DFT results

At the DFT (r2SCAN) level, Y3AgAu2Zn2In in Amm2 shows an electrons per atom (filled shells, Y 4d) of 2.3, a band centre from the Fermi level (filled shells, Y 4d) of -2.31 eV, an electrons per atom (filled shells, Ag 4d) of 9.8, a band centre from the Fermi level (filled shells, Ag 4d) of -5.31 eV, an electrons per atom (filled shells, Au 5d) of 9.5 and a band centre from the Fermi level (filled shells, Au 5d) of -5.22 eV.
According to DFT (r2SCAN), MoFe2Rh5 in I4/mmm has a plasma frequency of 3.48 eV, a rms Fermi velocity of 3.21 ×10⁵ m/s, a resistivity times mean free path of 15.5 ×10⁻¹⁶ Ω m², a lowest plasma frequency of 2.05 eV, a highest plasma frequency of 4.01 eV and a resistivity times mean free path along best axis of 11.7 ×10⁻¹⁶ Ω m².
According to DFT (r2SCAN), Rh2MnAl in P4/mmm has a plasma frequency of 4.14 eV, a rms Fermi velocity of 4.62 ×10⁵ m/s, a resistivity times mean free path of 14.1 ×10⁻¹⁶ Ω m², a lowest plasma frequency of 3.79 eV, a highest plasma frequency of 4.30 eV and a resistivity times mean free path along best axis of 13.2 ×10⁻¹⁶ Ω m².
According to r2SCAN+rVV10, C9H4FeN2O4 in P21/c has an electrons per atom (filled shells, N 2p) of 3.2, a band centre from the valence band top (filled shells, N 2p) of -6.61 eV, an electrons per atom (filled shells, H 1s) of 0.5 and a band centre from the valence band top (filled shells, H 1s) of -8.14 eV.
According to DFT (r2SCAN), Ti8FeCo2 in C2/m has a theoretical band gap of 0.00 eV.
According to DFT (r2SCAN), Co4ZnGe2 in R-3m has a plasma frequency of 4.08 eV, a rms Fermi velocity of 4.28 ×10⁵ m/s, a resistivity times mean free path of 13.2 ×10⁻¹⁶ Ω m², a lowest plasma frequency of 3.94 eV, a highest plasma frequency of 4.15 eV and a resistivity times mean free path along best axis of 12.8 ×10⁻¹⁶ Ω m².
According to DFT (r2SCAN), CaBi(BO3)2 in R-3 has a shear modulus of 48.8 GPa, a Young's modulus of 127 GPa, a Poisson ratio of 0.30, a density of 5.00 g/cm³, a hydrostatic bulk modulus of 99.9 GPa and a universal anisotropy index of 1.0.
According to DFT (r2SCAN), Y5Rh4Au in P4/mmm has a shear modulus of 36.6 GPa, a Young's modulus of 98.9 GPa, a Poisson ratio of 0.35, a density of 8.50 g/cm³, a hydrostatic bulk modulus of 111 GPa and a universal anisotropy index of 0.13.
According to r2SCAN+rVV10, Eu2TeBr2 in R-3m has an other spins edge below the valence band top of 2.25 eV and an other spins edge above the conduction band bottom of 0.45 eV.
At the DFT (r2SCAN) level, Ni4Pt7Al in P-1 shows a formation energy of -0.26 eV per atom.
According to r2SCAN+U, alpha1-Cr2P2O7 has an electron mass (along b) of 12 m_e.
According to DFT (r2SCAN), La2Co2Ni15 in R-3m has a formation energy of -0.12 eV per atom.
According to DFT (r2SCAN), Cs2Zn3RhF12 in R-3m has a volume of 16.0 Å³ per atom.
At the r2SCAN+rVV10 level, C13H18F3NO4 in P2_1 shows an electrons per atom (filled shells, N 2p) of 3.3, a band centre from the valence band top (filled shells, N 2p) of -5.00 eV, an electrons per atom (filled shells, F 2p) of 5.1 and a band centre from the valence band top (filled shells, F 2p) of -6.28 eV.
According to DFT (r2SCAN), YMgCu in Cmcm has a states at the Fermi level per eV per atom of its element (Y 4d) of 1.15 and a states at the Fermi level per eV per atom of its element (Cu 3d) of 0.090.
According to r2SCAN+rVV10, C4H8Cl3NO in Cc has a mean Bader basin volume (C) of 8.2 Å³, a mean Bader basin volume (H) of 6.4 Å³, a mean Bader basin volume (O) of 17.5 Å³, a mean Bader basin volume (N) of 11.2 Å³ and a mean Bader basin volume (Cl) of 29.5 Å³.
At the DFT (r2SCAN) level, LiH2C5O4 in P-1 shows a gap slope with pressure of -168 meV/GPa, a theoretical gap slope with log volume of 1.98 eV, a theoretical least direct gap slope with log volume of 1.52 eV and a hydrostatic bulk modulus of 11.8 GPa.
According to DFT (r2SCAN), La2Au3Sb in Pmm2 has a mean Bader basin volume (La) of 22.5 Å³, a mean Bader basin volume (Au) of 26.8 Å³ and a mean Bader basin volume (Sb) of 29.1 Å³.
At the r2SCAN+U level, TlMgNpBr6 in P-31c shows an electrons per atom (filled shells, Br 4p) of 5.5 and a band centre from the valence band top (filled shells, Br 4p) of -2.45 eV.
At the r2SCAN shifted to the HSE06 gap level, Cs3NbF6 in P-1 shows a theoretical onset above band gap of 1.87 eV, an onset of direct absorption at 10 per μm of 8.57 eV, a direct absorption at 589 nm of 0.00 per μm and an efficiency of an ideal solar cell 0.5 μm thick by direct absorption of 1.2 %.
According to DFT (r2SCAN), Au14ZnSn in P4/mmm has a plasma frequency of 6.72 eV, a rms Fermi velocity of 10.2 ×10⁵ m/s, a resistivity times mean free path of 11.6 ×10⁻¹⁶ Ω m², a lowest plasma frequency of 6.48 eV, a highest plasma frequency of 6.85 eV and a resistivity times mean free path along best axis of 11.2 ×10⁻¹⁶ Ω m².
According to DFT (r2SCAN), Zn3AsP in P21/m has an electron density of states mass of 0.28 m_e, an effective density of conduction states at 300 K of 3.6e+18 per cm³, a distance to the next conduction band of 0.48 eV, a hole mass of 0.27 m_e, a hole density of states mass of 0.69 m_e and an effective density of valence states at 300 K of 1.4e+19 per cm³.
At the DFT (r2SCAN) level, Rh2In2Sn in P-3m1 shows a theoretical band gap of 0.00 eV.
At the DFT (r2SCAN) level, Ca5PdIn4 in P4/mmm shows a mean Bader charge (Ca) of 1.31 e, a mean Bader charge (Pd) of -1.53 e and a mean Bader charge (In) of -1.26 e.
At the r2SCAN+rVV10 level, Cs2K2SI2 in I4/mmm shows a nearest neighbours (K–S) of 2.93 Å, a nearest neighbours (Cs–S) of 3.25 Å and a nearest neighbours (K–I) of 3.91 Å.
At the hybrid DFT (HSE06) level, NaNpGeO5 in C2/c shows a theoretical least direct gap of 3.33 eV.
At the DFT (r2SCAN) level, YAg4Au in F-43m (remark: metallic, and in good metals electrons carry most of the heat) shows a bulk over shear modulus of 3.62, a longitudinal sound speed of 3.67 km/s, a transverse sound speed of 1.65 km/s, a mean sound speed of 1.86 km/s, a Debye temperature of 207 K and a minimum lattice thermal conductivity of 0.54 W/(m K).
At the r2SCAN+rVV10 level, PaSnI6 in C2/m shows a theoretical least direct gap of 1.01 eV and a theoretical band gap with spin-orbit coupling of 0.85 eV.
According to DFT (r2SCAN), Ba2GeS3F2 in Pnma has a shear modulus of 24.3 GPa, a Young's modulus of 61.9 GPa, a Poisson ratio of 0.27, a density of 4.34 g/cm³, a hydrostatic bulk modulus of 44.3 GPa and a universal anisotropy index of 0.25.
At the r2SCAN+rVV10 shifted to the HSE06 gap level, YScBr6 in C2 shows an onset of direct absorption at 1 per μm of 4.54 eV, a theoretical onset above band gap of 0.24 eV, an onset of direct absorption at 10 per μm of 4.63 eV, a direct absorption at 589 nm of 0.00 per μm and an efficiency of an ideal solar cell 0.5 μm thick by direct absorption of 0.0 %.
According to DFT (r2SCAN), La4Cd3In in R-3m has a mean Bader basin volume (La) of 27.0 Å³, a mean Bader basin volume (Cd) of 33.2 Å³ and a mean Bader basin volume (In) of 37.2 Å³.
According to DFT (r2SCAN), Co6Si2B in P-62m has an elastic constant (C11) of 350 GPa, an elastic constant (C12) of 213 GPa, an elastic constant (C13) of 161 GPa, an elastic constant (C33) of 313 GPa and an elastic constant (C44) of 153 GPa.